- RuIr (R-3m), neutral Ru-on-Ir antisite, 32-atom cell, Ru-rich: r2SCAN meta-GGA (remark: doubtful: it includes the strain energy of another functional's geometry) defect formation enthalpy ΔH_f 0.14 eV
- Na4Bi3SbSe8 (R-3m): DFT (PBE) calculated bandgap energy 1.11 eV
- (100)-oriented Ag2CuSn surface (P2_1/m), 14.6 Å thick film: DFT (PBEsol) γ_surf 0.81 J m-2
- (311)-oriented AuGe2 surface (Fm-3m), 9.3 Å thick film: DFT (PBEsol) γ_surf 0.70 J m-2
- MgPbO2 (P4mm), nanosheet, 1 layer thick: DFT-LDA (remark: doubtful) ionization potential (IP) 4.37 eV
- SiGe (P3m1), point defect Bi_Ge (site 5 of 6), site fraction 1/18: DFT (PBE) (remark: doubtful: it includes the strain energy of another functional's geometry) substitutional energy 1.57 eV
- HfSSe (P-3m1), point defect I_S, site fraction 1/8: DFT-LDA (remark: doubtful) net spin magnetization integrated over the cell 0.000 μB, maximum local spin moment 0.000 μB
- α-NiS (P63/mmc), (11-20) surface, 5.1 Å film: r2SCAN meta-GGA γ_surf 0.58 J m-2
- Al3PAs2 (I-4m2): r2SCAN+D3(BJ) (remark: doubtful) conduction-band effective mass 0.32 m_0
- In3NPSb (P3m1): DFT (PBEsol) density of states within about 0.4 eV of the Fermi energy 0.214 states/eV per atom
- PbCdBr4 (P2/m), neutral point defect Vac_Pb, 24 atoms/cell: DFT-LDA net spin magnetization integrated over the cell 0.000 μB, maximum local spin moment 0.000 μB
- (010)-oriented Cs2KRbS6 surface (Cm), 15.3 Å thick film: DFT-LDA (remark: doubtful: it includes the strain energy of another functional's geometry) γ_surf 0.31 J m-2
- (100)-oriented Hf3NbN4 surface (C2/m), 5.2 Å thick film: DFT (PBE) workfunction 4.17 eV
- LiFeAs (lithium iron arsenide) (P4/nmm): DFT (PBE) lattice constant a 3.780 Å, lattice parameter c 6.121 Å [lab value: a = 3.791, c = 6.364 Å (X-ray powder diffraction)]
- (11-20)-oriented AuCuSnBi surface (P3m1), 8.9 Å thick film: r2SCAN meta-GGA workfunction 4.46 eV
- In4Te2SeS, nanosheet: r2SCAN meta-GGA ionization potential (IP) 5.91 eV